DFT results

compound & space group & method & result \\
\hline
C$_{13}$H$_{10}$BF$_2$N$_3$ & Cc & r²SCAN with spin–orbit coupling & spin splitting ΔE$_{VB}$ 0.00 meV; energy separation of the spin-split conduction bands 0.00 meV \\
TlHBr & Immm & r²SCAN with spin–orbit coupling & spin splitting ΔE$_{VB}$ 0.00 meV; linear-in-k valence-band spin-splitting parameter 0.00 eV Å; energy separation of the spin-split conduction bands 0.00 meV; conduction-band spin-splitting constant α 0.00 eV Å \\
Ba2OsO6 & Fm-3m & r²SCAN with spin–orbit coupling & spin splitting ΔE$_{VB}$ 0.00 meV; linear-in-k valence-band spin-splitting parameter 0.00 eV Å; energy separation of the spin-split conduction bands 0.00 meV; conduction-band spin-splitting constant α 0.00 eV Å \\
AuAgK$_4$P$_2$ & C2/m & r²SCAN with spin–orbit coupling & spin splitting ΔE$_{VB}$ 0.00 meV; linear-in-k valence-band spin-splitting parameter 0.00 eV Å; energy separation of the spin-split conduction bands 0.00 meV; conduction-band spin-splitting constant α 0.00 eV Å \\
K$_5$O$_2$Br & Cmcm & r²SCAN with spin–orbit coupling & spin splitting ΔE$_{VB}$ 0.00 meV; linear-in-k valence-band spin-splitting parameter 0.00 eV Å; energy separation of the spin-split conduction bands 0.00 meV; conduction-band spin-splitting constant α 0.00 eV Å \\
sodium octafluorotantalate & C2/c & r²SCAN with spin–orbit coupling & spin splitting ΔE$_{VB}$ 0.00 meV; linear-in-k valence-band spin-splitting parameter 0.00 eV Å; energy separation of the spin-split conduction bands 0.00 meV; conduction-band spin-splitting constant α 0.00 eV Å \\
CuBa$_2$AsO & P2$_1$/m & r²SCAN with spin–orbit coupling & spin splitting ΔE$_{VB}$ 0.00 meV; linear-in-k valence-band spin-splitting parameter 0.00 eV Å; energy separation of the spin-split conduction bands 0.00 meV; conduction-band spin-splitting constant α 0.00 eV Å \\
ULi$_4$K$_2$O$_6$ & P$\bar{3}$m1 & r²SCAN with spin–orbit coupling & spin splitting ΔE$_{VB}$ 0.00 meV; linear-in-k valence-band spin-splitting parameter 0.00 eV Å; energy separation of the spin-split conduction bands 0.00 meV; conduction-band spin-splitting constant α 0.00 eV Å \\
Cu$_2$Cs$_2$Sb$_2$Se$_5$ & P$\bar{1}$ & r²SCAN with spin–orbit coupling & spin splitting ΔE$_{VB}$ 0.00 meV; linear-in-k valence-band spin-splitting parameter 0.00 eV Å; energy separation of the spin-split conduction bands 0.00 meV; conduction-band spin-splitting constant α 0.00 eV Å \\
Sr$_4$Ba$_3$O$_7$ & Immm & r²SCAN with spin–orbit coupling & spin splitting ΔE$_{VB}$ 0.00 meV; linear-in-k valence-band spin-splitting parameter 0.00 eV Å; energy separation of the spin-split conduction bands 0.00 meV; conduction-band spin-splitting constant α 0.00 eV Å \\
Mg(ClO$_3$)$_2$·2H$_2$O & P2$_1$/c & r²SCAN with spin–orbit coupling & spin splitting ΔE$_{VB}$ 0.00 meV; linear-in-k valence-band spin-splitting parameter 0.00 eV Å; energy separation of the spin-split conduction bands 0.00 meV; conduction-band spin-splitting constant α 0.00 eV Å \\
Li$_4$O$_3$H$_3$Br & P2$_1$/m & r²SCAN with spin–orbit coupling & spin splitting ΔE$_{VB}$ 0.00 meV; linear-in-k valence-band spin-splitting parameter 0.00 eV Å; energy separation of the spin-split conduction bands 0.00 meV; conduction-band spin-splitting constant α 0.00 eV Å \\
CsLiSrCl4 & P21/m & r²SCAN with spin–orbit coupling & spin splitting ΔE$_{VB}$ 0.00 meV; linear-in-k valence-band spin-splitting parameter 0.00 eV Å; energy separation of the spin-split conduction bands 0.00 meV; conduction-band spin-splitting constant α 0.00 eV Å \\
Ga$_2$Na$_2$Te$_3$Se & C2 & r²SCAN with spin–orbit coupling & spin splitting ΔE$_{VB}$ 21 meV; linear-in-k valence-band spin-splitting parameter 0.30 eV Å; energy separation of the spin-split conduction bands 0.00 meV; conduction-band spin-splitting constant α 0.19 eV Å \\
Sr$_3$BCNCl$_2$ & Pnma & r²SCAN with spin–orbit coupling & spin splitting ΔE$_{VB}$ 0.00 meV; linear-in-k valence-band spin-splitting parameter 0.00 eV Å; energy separation of the spin-split conduction bands 0.00 meV; conduction-band spin-splitting constant α 0.00 eV Å \\
Ga$_2$BaAs$_2$ & P2$_1$/c & r²SCAN with spin–orbit coupling & spin splitting ΔE$_{VB}$ 0.00 meV; linear-in-k valence-band spin-splitting parameter 0.00 eV Å; energy separation of the spin-split conduction bands 0.00 meV; conduction-band spin-splitting constant α 0.00 eV Å \\
silver tetrachloroaurate & C2/c & r²SCAN with spin–orbit coupling & spin splitting ΔE$_{VB}$ 0.00 meV; linear-in-k valence-band spin-splitting parameter 0.00 eV Å; energy separation of the spin-split conduction bands 0.00 meV; conduction-band spin-splitting constant α 0.00 eV Å \\
PaCs$_3$Te$_4$ & Cmmm & r²SCAN with spin–orbit coupling & spin splitting ΔE$_{VB}$ 0.00 meV; linear-in-k valence-band spin-splitting parameter 0.00 eV Å; energy separation of the spin-split conduction bands 0.00 meV; conduction-band spin-splitting constant α 0.00 eV Å \\
C$_{15}$H$_{10}$N$_4$O$_2$ & P$\bar{1}$ & r²SCAN with spin–orbit coupling & spin splitting ΔE$_{VB}$ 0.00 meV; linear-in-k valence-band spin-splitting parameter 0.00 eV Å; energy separation of the spin-split conduction bands 0.00 meV; conduction-band spin-splitting constant α 0.00 eV Å \\
Sr2YAgS4 & P2/m & r²SCAN with spin–orbit coupling & spin splitting ΔE$_{VB}$ 0.00 meV; linear-in-k valence-band spin-splitting parameter 0.00 eV Å; energy separation of the spin-split conduction bands 0.00 meV; conduction-band spin-splitting constant α 0.00 eV Å \\
LiAg2CuCl4 & Pmn21 & r²SCAN with spin–orbit coupling & spin splitting ΔE$_{VB}$ 0.00 meV; energy separation of the spin-split conduction bands 0.00 meV \\
KCsPo & P4/nmm & r²SCAN with spin–orbit coupling & spin splitting ΔE$_{VB}$ 0.00 meV; linear-in-k valence-band spin-splitting parameter 0.00 eV Å; energy separation of the spin-split conduction bands 0.00 meV; conduction-band spin-splitting constant α 0.00 eV Å \\
C9H17NO3 & P21 & r²SCAN with spin–orbit coupling & spin splitting ΔE$_{VB}$ 0.00 meV; energy separation of the spin-split conduction bands 1 meV \\
SnCa$_2$Te$_3$ & P$\bar{3}$m1 & r²SCAN with spin–orbit coupling & spin splitting ΔE$_{VB}$ 0.00 meV; linear-in-k valence-band spin-splitting parameter 0.00 eV Å; energy separation of the spin-split conduction bands 0.00 meV; conduction-band spin-splitting constant α 0.00 eV Å \\